First-principles data

ωB97M-V//ωB97X-D3(BJ) predicts that gaseous Co(acac)(C4H6) (name: (acetylacetonato)(butadiene)cobalt) (remark: spin-contaminated; a ground state's spin is unsure) has an energy change of the cation on relaxation from the neutral geometry of -0.61 eV.